Ir4RuTi5 (P4/mmm) by DFT-r2SCAN → total DOS at the Fermi energy calculated with SOC 0.91 per eV per atom, SOC-corrected cohesive energy 6.34 eV per atom
TbAu2In (Fm-3m) by DFT-r2SCAN → total DOS at the Fermi energy calculated with SOC 0.38 per eV per atom
Pd3MgCa2Sb4 (P-4m2) by DFT-r2SCAN → total DOS at the Fermi energy calculated with SOC 0.39 per eV per atom
Ga2Pd2Ir (Cmmm) by DFT-r2SCAN → total DOS at the Fermi energy calculated with SOC 0.16 per eV per atom
Pd4CaSb2 (P42/mnm) by DFT-r2SCAN → total DOS at the Fermi energy calculated with SOC 0.51 per eV per atom
AlPd8Ta2 (Immm) by DFT-r2SCAN → total DOS at the Fermi energy calculated with SOC 0.35 per eV per atom
Bi2Ti4P (I4/mcm) by DFT-r2SCAN → total DOS at the Fermi energy calculated with SOC 0.77 per eV per atom
Ta4AmNa3O12 (Amm2) by DFT-r2SCAN → total DOS at the Fermi energy calculated with SOC 0.25 per eV per atom
W3Mo5 (Cmmm) by DFT-r2SCAN → total DOS at the Fermi energy calculated with SOC 0.46 per eV per atom
SnAg4Se5 (I4/m) by DFT-r2SCAN → total DOS at the Fermi energy calculated with SOC 0.32 per eV per atom
L10 PtCr by DFT-r2SCAN → total DOS at the Fermi energy calculated with SOC 0.54 per eV per atom, SOC-corrected cohesive energy 4.78 eV per atom
VTeSe (C2/m) by r2SCAN+rVV10 → total DOS at the Fermi energy calculated with SOC 0.42 per eV per atom